A (001)-oriented surface of monoclinic terbium palladium germanide (Tb2Pd5Ge2) [C2/m] was studied in DFT (r2SCAN), where its work function φ equals 3.37 eV.